compound, symmetry, expt., theory, calculated band gap [eV]
MnNi₂Pd₆, "C2/m, monoclinic", -, DFT-r2SCAN, 0.00
BaPo, "Fm3̄m, cubic", -, DFT-HSE06, 2.06
Nb₂NiO₆, "P4₂/mnm, tetragonal", "Nb2NiO6 (columbite-type orthorhombic, Pbcn): band gap = 2.2 eV", DFT-HSE06, 3.59
Ca₂CoCu₃Ge₄, "P4̄m2, tetragonal", -, DFT-r2SCAN, 0.00
Tl2PbSiO4, Pmn21, -, r2SCAN+rVV10, 2.02
C₁₆H₁₉BrN₂O₂, "P2₁, monoclinic", -, DFT-HSE06, 4.19
Ga₄O₉Sr₃, "P1̄, triclinic", -, DFT-HSE06, 4.64
AsBaHgNa, "F4̄3m, cubic", -, DFT-HSE06, 1.11